Computed values

- α-quartz SiO2 (P3221), S on O's site, in its lowest form at each charge: r2SCAN (remark: not checked against measurements) lowest principal elastic dipole moment at charge 0 (positive sign: defect expands the lattice) 1.5 eV, second-largest principal component of the elastic dipole tensor for charge state 0 (positive if the defect expands the lattice) 3.2 eV, largest principal value of the elastic dipole tensor in charge state 0 (positive for lattice expansion) 9.5 eV
- β-silicon nitride, boron–boron defect pair (B_Si–B_Si), global-minimum configuration found for each charge state: HSE06 (remark: the pair may not be bound; not checked against measurements) lowest principal value of the defect elastic dipole, q = -2, Fermi energy at the valence-band maximum (expansion positive) -22.7 eV, elastic dipole P_mid (intermediate eigenvalue, positive for outward expansion of the crystal), charge -2, EF = VBM -21.7 eV, highest principal component of the elastic dipole tensor, P_max (charge state -2, Fermi level at the valence band maximum, positive for expansion of the host) -21.3 eV
- diamond cubic Si (Fd-3m), O on Si's site, in its lowest form at each charge: DD-r²SCAN lowest principal value of the defect elastic dipole, q = -1, Fermi energy at the valence-band maximum (expansion positive) -16.7 eV, elastic dipole P_mid (intermediate eigenvalue, positive for outward expansion of the crystal), charge -1, EF = VBM -5.5 eV, highest principal component of the elastic dipole tensor, P_max (charge state -1, Fermi level at the valence band maximum, positive for expansion of the host) 1.4 eV
- rutile tin dioxide, ruthenium-on-tin substitution, global-minimum configuration found for each charge state: r2SCAN (remark: the supercell may bias an open shell's anisotropy; not checked against measurements) lowest principal elastic dipole moment at charge 0 (positive sign: defect expands the lattice) -5.5 eV, second-largest principal component of the elastic dipole tensor for charge state 0 (positive if the defect expands the lattice) -5.5 eV, largest principal value of the elastic dipole tensor in charge state 0 (positive for lattice expansion) -4.1 eV
- 3C-SiC (F-43m), B on Si's site next to a vacancy of C, in its lowest form at each charge: r2SCAN (remark: not checked against measurements) lowest principal value of the defect elastic dipole, q = +1, Fermi energy at the valence-band maximum (expansion positive) -15.0 eV, elastic dipole P_mid (intermediate eigenvalue, positive for outward expansion of the crystal), charge +1, EF = VBM -15.0 eV, highest principal component of the elastic dipole tensor, P_max (charge state +1, Fermi level at the valence band maximum, positive for expansion of the host) 2.1 eV
- beta-gallium oxide, palladium-on-gallium substitution, global-minimum configuration found for each charge state: DD-r²SCAN (remark: the supercell may bias an open shell's anisotropy; not checked against measurements) lowest principal elastic dipole moment at charge 0 (positive sign: defect expands the lattice) 3.3 eV, second-largest principal component of the elastic dipole tensor for charge state 0 (positive if the defect expands the lattice) 4.4 eV, largest principal value of the elastic dipole tensor in charge state 0 (positive for lattice expansion) 9.6 eV
- monoclinic zirconia (No. 14), nickel-on-zirconium substitution, global-minimum configuration found for each charge state: HSE06 (remark: the supercell may bias an open shell's anisotropy; not checked against measurements) lowest principal value of the defect elastic dipole, q = -1, Fermi energy at the valence-band maximum (expansion positive) -9.6 eV, elastic dipole P_mid (intermediate eigenvalue, positive for outward expansion of the crystal), charge -1, EF = VBM -3.0 eV, highest principal component of the elastic dipole tensor, P_max (charge state -1, Fermi level at the valence band maximum, positive for expansion of the host) -0.4 eV
- α-alumina (No. 167), fluorine–nitrogen defect pair (F_O–N_O), global-minimum configuration found for each charge state: r2SCAN (remark: the pair may not be bound; not checked against measurements) lowest principal value of the defect elastic dipole, q = +2, Fermi energy at the valence-band maximum (expansion positive) 3.6 eV, elastic dipole P_mid (intermediate eigenvalue, positive for outward expansion of the crystal), charge +2, EF = VBM 5.4 eV, highest principal component of the elastic dipole tensor, P_max (charge state +2, Fermi level at the valence band maximum, positive for expansion of the host) 20.8 eV
- cubic scandium oxide, nitrogen-on-oxygen substitution, global-minimum configuration found for each charge state: HSE06 (remark: not checked against measurements) lowest principal value of the defect elastic dipole, q = -1, Fermi energy at the valence-band maximum (expansion positive) 3.0 eV, elastic dipole P_mid (intermediate eigenvalue, positive for outward expansion of the crystal), charge -1, EF = VBM 3.3 eV, highest principal component of the elastic dipole tensor, P_max (charge state -1, Fermi level at the valence band maximum, positive for expansion of the host) 4.8 eV
- wurtzite aluminum nitride (No. 186), germanium-on-nitrogen substitution, global-minimum configuration found for each charge state: HSE06 (remark: not checked against measurements) lowest principal value of the defect elastic dipole, q = +1, Fermi energy at the valence-band maximum (expansion positive) 17.7 eV, elastic dipole P_mid (intermediate eigenvalue, positive for outward expansion of the crystal), charge +1, EF = VBM 23.4 eV, highest principal component of the elastic dipole tensor, P_max (charge state +1, Fermi level at the valence band maximum, positive for expansion of the host) 26.2 eV
- α-cobalt, hafnium substitutional: PBEsol (remark: the same calculation in RPBE missed its lab check) P_min, lowest principal value of the elastic dipole tensor Pij (P > 0 for expansion) 12.1 eV, middle principal value of the elastic dipole tensor Pij (positive = expands the crystal) 12.1 eV, highest principal component of the elastic dipole tensor, P_max (positive for expansion of the host) 13.8 eV
- InGaZnO4 (IGZO) (No. 10), phosphorus-on-oxygen substitution, cation-ordered phase, lowest-total-energy configuration at each defect charge: r2SCAN (remark: not checked against measurements) lowest principal value of the defect elastic dipole, q = +1, Fermi energy at the valence-band maximum (expansion positive) 7.5 eV, elastic dipole P_mid (intermediate eigenvalue, positive for outward expansion of the crystal), charge +1, EF = VBM 15.5 eV, highest principal component of the elastic dipole tensor, P_max (charge state +1, Fermi level at the valence band maximum, positive for expansion of the host) 30.3 eV